Compound & System & Functional & Shortest bond from adsorbate N to surface Zr [Å] & Shortest bond from adsorbate H to surface Zr [Å] & Shortest bond from adsorbate Si to surface O [Å] & Largest change in Si-H bond length on adsorption [Å] & Largest change in Si-N bond length on adsorption [Å] & Largest change in C-N bond length on adsorption [Å] \\
\hline
SiH3(NEt2) adsorbed on bare monoclinic ZrO2(-111) & undissociated, 0.75 molecules/nm² & r2SCAN+rVV10 & 2.56 & 2.08 & 1.68 & 0.226 & 0.152 & 0.033 \\